Calculated properties

gas-phase reaction MoEt6 → MoHEt5 + C2H4 / transition-state theory on CCSD(T)//PBE0-D3(BJ) (remark: not checked against measurements) / log10[k∞(200 °C)/s⁻¹]: 4.0 / log10[k∞(300 °C)/s⁻¹]: 5.7 / log10[k∞(400 °C)/s⁻¹]: 7.0